Formula  Case  Functional  Remark  Log10 of the rate constant of the reaction from the adsorbed state in s⁻¹ (250 °C)
a-SiO₂ in the dried state (surface concentration of free OH: 1.4/nm²) with Si sites that are strained and exposed  reaction Ru(tmm)(CO)3 → Ru(tmm)(CO)2* + CO (Ru(tmm)(CO)3 = tricarbonyl(trimethylenemethane)ruthenium) at a full inhibitor layer of aniline (bound by aniline → C6H6N* + H*; 1.4 per nm²), 1.45 nm² cell, gas at 10 Pa  transition-state theory on HSE06-D3(BJ)//r²SCAN+rVV10  not checked against measurements; an unconfirmed saddle; one patch of a glass that a learned potential made; the slab has a lower form; with estimated vibrations  -5.3